Computed values

When an O atom (neighbours Ga at 1.81 Å (which has 4 O), Zn at 1.99 Å (4 O), In at 2.06 Å (4 O); 1.8 Å from the defect) at an O vacancy (charge +2; the missing O was bonded to 3 In and 1 Ga; nearest metals Ga at 2.1 Å, In at 2.4 Å, In at 2.4 Å, In at 2.6 Å and In at 3.1 Å) in a-InGaZnO4 (low density, 5.53 g/cc) is calculated with r²SCAN with half a core hole (remark: such values missed their lab check; a learned potential made the glass), the shift of the onset of the O K-edge absorption (relative to the same atom without the defect) is 0.58 eV and the shift of the centroid of the O K-edge absorption (relative to the same atom without the defect) is -0.02 eV.